{"compound": "bare silicon (001) surface with a 2×1 reconstruction", "system": "band of the wag of H bonded to Ge and Si (mixed with the torsion of GeH2 bonded to Ge; one mode per cell) at the reacting site after the step Ge2H6(g) → Ge2H5* + H* (at neighbouring atoms of two dimers in one row (bare Si and bare Si)), 2.4 nm² surface cell", "method": "r²SCAN+rVV10", "remark": "not checked against measurements; this method's intensities are noisy on Si and Ge, and weak ones by twofold or more; the product may have lower forms", "IR intensity per cell with the field normal to the surface [km/mol]": 1.6}